DFT results

Al₂Sc (Fd3̄m, No. 227), Sc vacancy (VSc) | r²SCAN (remark: not checked against measurements) | activation volume for migration: 3.9 Å3 | harmonic transition state theory (hTST) attempt frequency: 2.9 THz | magnitude of the unstable-mode frequency at the saddle point: 2.9 THz
a-Ga-Zn-O (cation ratio Ga:Zn = 5:1), Ga atom (neighbours O at 1.83, 1.84 and 1.92 Å; H at 1.55 Å; nearest metal Ga at 3.03 Å; 1.55 Å from the defect) at an O vacancy holding one H (charge 0; as H on metal; the missing O was bonded to 3 Ga; nearest metals Ga at 1.9 Å, Ga at 1.9 Å, Ga at 2.0 Å, Ga at 3.6 Å and Zn at 3.7 Å) | LAK on r2SCAN geometries (remark: a learned potential made the glass; this form is never the stable one in HSE06) | s contribution to the local spin moment in the PAW sphere: 0.011 electrons | atomic p spin population (PAW sphere): 0.014 electrons | d-projected spin population within the atomic PAW sphere: 0.007 electrons
alpha-gallium nitride, substitutional As on the N site (AsN), charge +1, spin 1/2, about C1 symmetry, nucleus: N with 4 Ga at 1.93 to 1.97 Å, 3.2 Å from the atom with the most spin | r2SCAN on HSE06 geometries | site spin magnetisation (Voronoi-cell integration): 0.087 electrons
gaseous Mo(CO)3(CNMe), name: tricarbonyl(methyl isocyanide)molybdenum | ωB97M-V without VV10//ωB97X-D3(BJ) | magnitude of the dipole moment: 8.29 D
β-Si3N4(0001) with 6.0 OH and 6.0 NH per nm², reaction O-H* + HfCp(NMe2)3 → O-Hf(NMe2)3* + CpH (HfCp(NMe2)3 = (cyclopentadienyl)tris(dimethylamido)hafnium), 1.50 nm² cell, gas at 10 Pa | transition-state theory on ωB97M-V//r2SCAN+rVV10 (remark: r2SCAN+rVV10 missed its lab check on sticking probabilities; an approximate top, which may be no true saddle; the slab has a lower form; with estimated vibrations) | base-10 logarithm of the unimolecular rate constant from the adsorbed state in s⁻¹ at 250 °C: -0.4
polar orthorhombic (Pca21) HfO2 with Al on 3.12% of the cation sites and F on 1.56% of the anion sites, stress-free, one quasi-random Hf31AlO63F cell, single domain, axis 1 the long one and 3 along the polarization as counted from fluorite | r²SCAN (remark: not checked against measurements) | elastic stiffness C11: 355 GPa | elastic stiffness C22: 408 GPa | elastic stiffness C33: 406 GPa | elastic stiffness C23: 132 GPa | elastic stiffness C13: 100 GPa | elastic stiffness C12: 134 GPa
interstitial H in amorphous Ga-Zn oxide (Ga:Zn = 1:1), mean over 7 sites with 1 Ga + 1 Zn around the site | HSE06 (remark: a learned potential made the glass; not checked against measurements; in r2SCAN it would probably ionise first at some sites) | lowest barrier for a single H hop between metal atoms, charge state -1: 0.70 eV
bare CoSi2(111), ending in a Si-Co-Si trilayer, B atom (in B2H5; bonded to 3 H and B, and to Si and Co of the surface) of reacted B2H6 (split into B2H5 (on Co and Si) and H (on Co)), coverage 0.91 per nm² | PBEsol ΔSCF on r2SCAN+rVV10 geometries (remark: not checked against measurements; other products may be lower) | vacuum-referenced B 1s binding-energy shift (work function of the adsorbate-free surface added) vs. gas-phase B₂H₆ (B bonded to 4 H and B): -1.89 eV
amorphous InGaZnO4, In atom (bonded to 6 O; 3.88 Å from the defect) at an O vacancy holding one H (charge +1; as H on metal; the missing O was bonded to 2 In and 1 Zn; nearest metals In at 2.0 Å, In at 2.2 Å, Zn at 2.6 Å, Ga at 3.4 Å and Ga at 3.6 Å) | r²SCAN (remark: not checked against measurements; a learned potential made the glass; includes a lasting rearrangement of the glass; without the cell's charged background, about 0.2 eV higher per unit of positive charge; with the core hole its sign may differ) | In 1s binding energy shift in the initial-state approximation, relative to the In mean in the pristine film: 0.02 eV | In 1s binding energy shift in the initial-state approximation, relative to the same atom without the defect: 0.08 eV
on Ru(101̄5), the step Ru(cyclo-CCHCHCHCH)(C₂H₅)(CO)₂(a) → Ru(C₂H₅)(CO)₂(a) + cyclo-CCHCHCHCH(a) | optB88-vdW//rev-vdW-DF2 (remark: this method puts whole depositions too far uphill) | reaction energy relative to isolated adsorbed species, without coadsorbate interactions: -0.72 eV
(2,4-dimethylpentadienyl)(ethylcyclopentadienyl)ruthenium adsorbed on Si(100)-(2×1), with one H on each dimer atom, 0.85 intact molecules per nm² | HSE06-D3//r2SCAN+rVV10 (remark: not checked against measurements) | adsorption energy, negative when adsorption is favourable: -0.80 eV
the transition state of the gas-phase abstraction HfCl4 + CH3 → HfCl3 + CH3Cl, doublet path | ωB97X-D3(BJ) | magnitude of the imaginary wavenumber: 430 cm-1 | Hf–C bond length (additional bond between the reactants): 3.83 Å | MBO(Hf–C) for the additional bond between reactants 1 and 2: 0.16 | Σq_Hirshfeld (atoms of reactant 1): -0.11 e | net unpaired spin population on the atoms from the first reactant: 0.70